| formula | system | theory | remark | ΔBE(Ga 2p3/2) vs. the substrate peak [eV] |
|---|---|---|---|---|
| clean (010) surface of β-Ga₂O₃ | surface Ga atom (bonded to 3 O, and to Br of the adsorbate; 0.1 Å below the adsorbate-free surface's top heavy atom; Ga-O 1.76 to 1.87 Å, Ga-adsorbate Br 2.57 Å) beside reacted HBr (split into Br (on Ga) and H (on O)), coverage 0.73 per nm² | PBEsol ΔSCF on r²SCAN+rVV10 geometries | its lab check passed, but had no case like this; the surface is metastable, as it has a lower form; other products may be lower | 0.18 |